Computed values

Compound, Space group, Theory, Remark, Electron effective mass [m_e]
Mg1 S2 Se2 Te2 Zn5, "P1, #1", r2SCAN meta-GGA, -, 0.15
Cl5 Cs4 Tl1, "I4, #79", DFT (PBEsol), doubtful, 0.85
Al1 Li1 O4 Zn2, "I-42m, #121", r2SCAN meta-GGA, -, 0.34
Cs3 La1 S6 Sc2, "Cm, #8", HSE06 hybrid DFT, doubtful, 0.63
Hf2 Nb5 S12 V1, "P1, #1", r2SCAN-L, -, 0.75
Ag1 Au1 Se2 Sr2 Te4 Y2, "Amm2, #38", DFT (PBEsol), -, 0.73
Mg1 Si1 Te4 Tl2, "I-42m, #121", r2SCAN meta-GGA, -, 0.42
Al1 Na1 O4 Si1, "I-4, #82", DFT (PBEsol), -, 0.48
Ba2Cd4P2SbAs, I4mm, LAK, -, 0.22
Hg1 Mg1 Se3 Zn1, "P3m1, #156", DFT (PBEsol), doubtful: the gap is so narrow that the bands may be inverted, 0.04
Al3 Ga4 N7, "R3m, #160", HISS, -, 0.36
SrCa3Ge2O8, Pm, r2SCAN+rVV10, -, 0.40
Cu3TaS3Se, R3m, TASK, -, 1.29
As1 Br1 Cl2, "P1, #1", r2SCAN meta-GGA, -, 0.77
Cl3 I1 Pt1, "C2/m, #12", r2SCAN+D3(BJ), -, 0.53
Cs1 Mg1 Sb1, "P4/nmm, #129", DFT (PBEsol), -, 0.29
Au3 Se4 Ta1, "P-43m, #215", r2SCAN meta-GGA, -, 0.19
Be2 Li1 Na1 Sb2, "P-3m1, #164", optB86b-vdW, -, 0.34
Li2 Pb1 Ra1 Se4, "I-42m, #121", r2SCAN meta-GGA, -, 0.44
Br2 Fr1 K1, "R-3m, #166", LDA (VWN), -, 0.34
MgCdZn2Se4, P-42m, r2SCAN meta-GGA, -, 0.14
Bi1 O8 V1 Y2, "I-4m2, #119", r2SCAN meta-GGA, doubtful, 1.28
Ga1 Nb1 O6 Pb2, "I4/m, #87", rMGGAC, doubtful, 0.76
Se2 Sn1 Sr1, "Cm, #8", vdW-DF, -, 0.24
Al1 Mg1 S4 Sc1, "Imma, #74", DFT (PBEsol), -, 0.38
Hg3 S8 Zn5, "P3m1, #156", EV93, -, 0.18
As1 P1 Zn1, "I2_12_12_1, #24", AM05, -, 0.21
Cd1 Mg2 O1 S2, "Cm, #8", HSE06 hybrid DFT, -, 0.27
Ba3 Se2 Te1, "P-3m1, #164", N12, -, 0.40
InS3, P1, DFT-LDA, -, 0.35
Br2 H1 I1 Rb4, "P2/m, #10", HSE06 hybrid DFT, doubtful, 0.99
RbCsZn2As2, P-3m1, DFT (PBEsol), -, 0.04